First-principles data

Crystal	Space group	System	Method	Remark	Surface energy [J/m²]
IrLaO3	Pnma	(011) face	DFT-r2SCAN	may be polar	1.6
InSc2CuS4	P2/m	(001) face	r2SCAN+rVV10	-	0.2
Co3W2Si Laves phase	-	(10-11) face	DFT-r2SCAN	-	3.0
orthorhombic FeLuO3	-	(121) face	r2SCAN+U	-	1.4
Tc2Mo2Ti3	Cmcm	(041) face	DFT-r2SCAN	-	2.8
CaLa3Hf2Ru2O12	P1	(011) surface	DFT-r2SCAN	-	1.4
Au6CuCa3Ge4	Imm2	(121) face	DFT-r2SCAN	-	0.9
ZnV2O6	C2/c	(100) surface	r2SCAN+U+rVV10	-	0.7
SnNi2Nd2	Immm	(010) face, without spin polarization	DFT-r2SCAN	-	1.1
VW4Ge2Si	I4/mcm	(001) surface	DFT-PBEsol	-	2.4
Ba2SiH4	Imm2	(101) face	r2SCAN+rVV10	may be polar	0.5
BaPtAl	P-6m2	(10-12) surface	DFT-r2SCAN	-	0.6
Ga2In4O9	Cmcm	(110) face	DFT-r2SCAN	-	1.3
SnO2	P21/c	(21-1) face	r2SCAN+rVV10	-	1.8
Ba3Ca4H12Br2	P-6	(11-21) surface	DFT-r2SCAN	perhaps lowered by a distortion	0.4
YCo3B2	P6/mmm	(11-21) surface	DFT-r2SCAN	-	2.4